First-principles data

Crystal; Case; Method; Remark; net growth per cycle of aluminum at a deposition temperature of 300 °C [atoms/nm²]; net growth per cycle of ruthenium at a deposition temperature of 300 °C [atoms/nm²]
thermal ALD of RuAl on Al-terminated RuAl(100) from Ru(EtCp)2, then Al(CH3)3, then H2; doses: 10 Pa for 2 s then 100 Pa for 10 s then 100 Pa for 10 s, with 5 s purges; a mean-field microkinetic model on RPBE//rev-vdW-DF2 (worse than guessing on published processes); "this model missed its lab check; depends on steps whose barriers are unknown; the model has no sink for the precursor's carbon, so any that stays limits growth; no growth of RuAl; that may be false, as this functional puts deposition too far uphill; not yet steady"; 0.054; 0.00